DFT results

r2SCAN+U+rVV10 gives In<sub>2</sub>V<sub>2</sub>O<sub>7</sub> in #12 (remark: the magnetic order is undecided) a total magnetic moment per atom of 0.2 μB per atom.
derived from displacements and Berry phases for the dielectric response (r2SCAN+U) predicts that gamma-LiFeO2 in I41/amd has a wavenumber of the lowest infrared-active vibration of 146 cm-1.
r2SCANh gives Dy2Mo3O12 in P-421m (remark: 4f levels left out) a calculated minimum direct energy gap of 4.89 eV and a calculated E<sub>g</sub> (with SOC) of 4.86 eV.
r²SCAN gives a Ba<sub>3</sub>W<sub>2</sub>O<sub>9</sub>(11-26) slab in #167 a specific surface energy of 0.6 J m⁻².
HSE06 gives chalcopyrite AgAlSe2 in I-42d a total magnetic moment per atom of 0.0 μB per atom.
r²SCAN gives Rb3NaCr2O8 in P-3m1 a total magnetic moment per atom of 0.0 μB per atom.
r2SCAN+U predicts that AgCoF5 in C2/c has a total magnetic moment per atom of 0.0 μB per atom.
G0W0 from r2SCAN gives MgCd<sub>3</sub>S<sub>4</sub> in #215 a calculated direct–fundamental quasiparticle gap difference (G₀W₀, electron–hole interaction neglected) of 0.00 eV.
G0W0 from r2SCAN (with r2SCAN's spin-orbit coupling added) predicts that Mg<sub>5</sub>TeSe<sub>4</sub> in #119 has a calculated G0W0+SOC direct band gap of 3.66 eV and a calculated direct QP gap minus fundamental QP gap (G_0W_0, SOC included) of 0.00 eV.
r²SCAN gives Nb2GeC MAX phase in P63/mmc a clean-limit London penetration depth (r2SCAN, with any spin-orbit correction) of 51 nm, a r2SCAN superconducting coherence length in the clean limit, including any spin-orbit correction of 1496 nm, a λ⟨ω²⟩ (r2SCAN, with any SOC correction) of 575 meV² and a logarithmically averaged phonon energy ħω_log of 27.2 meV.
Boltzmann equation in r2SCAN gives Mn<sub>3</sub>TeO<sub>6</sub> (manganese orthotellurate) in #148 a proportion of the phonon thermal conductivity due to interband tunnelling at 300 K in r2SCAN of 14.75 % and a mean relative phonon linewidth at 300 K (r2SCAN) of 3.4 %.
r2SCAN+U, with HSE06's ε∞ predicts that Sr<sub>2</sub>V<sub>3</sub>O<sub>9</sub> in #9 has a highest Γ-point phonon frequency including LO–TO splitting of 978 cm-1.